Simulation summary

| formula | system | functional | remark | result |
|---|---|---|---|---|
| a-HfO2 (6.7 OH/nm²) bearing O-MoH(C5H5)2* formed by O-H* + Cp2MoH2 → O-MoH(C5H5)2* + H2 | H2 adsorbed, supercell area of 1.19 nm² | r2SCAN+rVV10 | one patch of a glass that a learned potential made; the reference surface relaxed to a lower form | shortest H–O distance between the molecule and the surface (H in the molecule, O in the surface) 2.45 Å; Bader charge of the adsorbate -0.01 e |
| clean (100)-oriented TiN surface | RuO4 adsorbed on a full inhibitor layer of methanesulfonic acid (bound by MeSO3H → CH3SO3* + ½ H2; 5.6 per nm²), supercell area of 1.78 nm² | rev-vdW-DF2//r2SCAN+rVV10 | not checked against measurements; its electronic state is in doubt; the adsorbed precursor is ionized, so this holds only at about one per cell | energy of molecular adsorption, with negative values meaning bound -0.60 eV |